DFT results

Task: estimate the r²SCAN result for a neutral Sr vacancy in ThCr2Si2-type SrPd2Sb2 (space group I4/mmm) (Sr-rich).
Answer: E_form 3.58 eV

Task: estimate the r²SCAN+rVV10 result for the random-alloy phase of CdSn0.65Si0.35As2 (space group I-42d).
Answer: alloy mixing energy E_mix 8.7 meV/atom, interaction parameter Ω 0.152 eV per shared site, theoretical density 5.49 g/cm3 and volume in excess of the Vegard's law prediction -0.1 %